First-principles data

Within r²SCAN+SOC, Cd substituting for Ag in AgCu4Al3 [Pmma] (1 in 4) (remark: doubtful: it includes the strain energy of another functional's geometry) is found to have a substitution energy of 0.32 eV. A Cd dopant on a Sb site (CdSb) in a sheet of ScSbSe3 (substitution level 1/4) was studied in DFT-r2SCAN, where its substitution energy equals -0.13 eV. A Nb dopant on a Mo site (NbMo) (6-fold site) in WMo9Ge6 [C2, #5] (substitution level 1/18) was studied in DFT-PBEsol, where its substitution energy equals -0.38 eV. Within DFT-r2SCAN, Si substituting for Ga (next to 4 N) in Ga3N2As [P63mc] (1 in 24) (remark: doubtful) is found to have a substitution energy of 0.47 eV. Within DFT-r2SCAN, In substituting for Ga (site 2 of 2) in Ga3AlP4 [I-42m] (1 in 15) is found to have a substitution energy of 0.44 eV. An O dopant on a F site (OF) (site 1 of 2) in Fr2KCdF6 [I4/m, #87] (substitution level 1/18) was studied in DFT-r2SCAN, where its substitution energy equals 3.92 eV. Within HSE06+D3(BJ), a Ta dopant on a Zr site (TaZr) (site 2 of 2) in ZrSnS3Se [P3m1, #156] (substitution level 1/6) (remark: doubtful: it includes the strain energy of another functional's geometry) is found to have a substitution energy of 2.32 eV. A Pb dopant on a Ge site (PbGe) in Hf3Ta2Ge3 [P6_3/mcm, #193] (substitution level 1/12) was studied in SOGGA (remark: doubtful: it includes the strain energy of another functional's geometry), where its substitution energy equals 2.43 eV.